Simulation summary

Compound  Space group  Theory  Remark  ΔH_mix relative to Pb₃Hg₃SeTe₅ (Cm) and Pb₃Hg₃SeS₅ (Cm) [meV atom⁻¹]
Pb₃Hg₃SeTe₂S₃  Cm, monoclinic  HSE06  doubtful: it includes the strain energy of another functional's geometry  39.80